Simulation summary

A Hf atom (bonded to 5 O at 1.88 to 2.10 Å; 4.0 Å into the amorphous HfO2 from the SiO2/HfO2 interface nearest the channel's lower face) in a stack of HfO2/SiO2 on a (110)-oriented silicon substrate was studied in HSE06 (remark: one small model of the interface), where its IAO-derived net atomic charge q(Hf) in the ground state equals 1.52 e. Within HSE06, a Hf atom (bonded to 6 O at 2.00 to 2.24 Å; 5.7 Å into the amorphous HfO2 from the interface) in a stack of all-amorphous HfO2-on-In2O3 stack (remark: one small model of the interface) is found to have an IAO-derived net atomic charge q(Hf) in the ground state of 1.55 e. Within HSE06, a Hf atom (bonded to 6 O at 1.90 to 2.28 Å; 2.0 Å from the defect's centre; 0.4 Å into the amorphous HfO2 from the interface) at an O vacancy (charge +2; 0.5 Å into the amorphous Al2O3 from the interface) in a stack of all-amorphous HfO2-on-Al2O3 stack (remark: one small model of the interface; includes a wider rearrangement of the stack) is found to have an IAO-derived net atomic charge q(Hf) in the ground state of 1.54 e. Within HSE06 on HSE06+D3(BJ) geometries, a Hf atom (bonded to 6 O at 1.93 to 2.26 Å; 6.6 Å into the amorphous HfO2 from the interface) in a stack of a-HfO2/ML-MoS2 (remark: one small model of the interface) is found to have an IAO-derived net atomic charge q(Hf) in the ground state of 1.54 e. Within HSE06, a Hf atom (bonded to 6 O at 1.97 to 2.55 Å; 1.9 Å into the amorphous HfO2 from the interface) in a stack of HfO2 on Ga-terminated GaAs(001) (remark: one small model of the interface) is found to have an IAO-derived net atomic charge q(Hf) in the ground state of 1.58 e. Within HSE06, a Hf atom (bonded to 6 O at 2.01 to 2.11 Å; 6.9 Å into the amorphous HfO2 from the interface) in a stack of HfO2 on Si(001) (remark: one small model of the interface) is found to have an IAO-derived net atomic charge q(Hf) in the ground state of 1.51 e. Within HSE06, a Hf atom (bonded to 7 O at 2.02 to 2.34 Å; 4.0 Å into the orthorhombic HfO2 from the interface) in a stack of o-HfO2(100) on a-SiO2 (remark: one small model of the interface) is found to have an IAO-derived net atomic charge q(Hf) in the ground state of 1.54 e. A Hf atom (bonded to 6 O at 2.02 to 2.35 Å; 5.0 Å into the amorphous HfO2 from the interface) in a stack of all-amorphous La2O3-on-HfO2 stack was studied in HSE06 (remark: one small model of the interface), where its IAO-derived net atomic charge q(Hf) in the ground state equals 1.50 e. A Hf atom (bonded to 6 O at 2.11 to 2.34 Å; 2.0 Å from the defect's centre; 4.0 Å into the orthorhombic Hf0.5Zr0.5O2 from the interface) at an O vacancy (charge 0; 3.0 Å into the orthorhombic Hf0.5Zr0.5O2 from the interface) in a stack of o-Hf0.5Zr0.5O2(100) on a-SiO2 was studied in HSE06 (remark: one small model of the interface; the alloy is an ordered stand-in), where its IAO-derived net atomic charge q(Hf) in the ground state equals 1.29 e. Within HSE06, a Hf atom (bonded to 8 O at 2.01 to 2.80 Å; 2.2 Å into the amorphous HfO2 from the interface) in a stack of all-amorphous HfO2-on-In3GaZn2O8 stack (remark: one small model of the interface) is found to have an IAO-derived net atomic charge q(Hf) in the ground state of 1.48 e. A Hf atom (bonded to 5 O at 2.00 to 2.11 Å and 1 H at 2.13 Å; 1.9 Å into the amorphous HfO2 from the interface) in a stack of HfO2 on In-terminated InAs(001) was studied in HSE06 (remark: one small model of the interface), where its IAO-derived net atomic charge q(Hf) in the ground state equals 1.51 e. A Hf atom (bonded to 5 O at 1.99 to 2.13 Å; 2.1 Å into the amorphous HfO2 from the interface) in a stack of amorphous HfO2 on monolayer WS2 was studied in HSE06 on HSE06+D3(BJ) geometries (remark: one small model of the interface), where its IAO-derived net atomic charge q(Hf) in the ground state equals 1.54 e.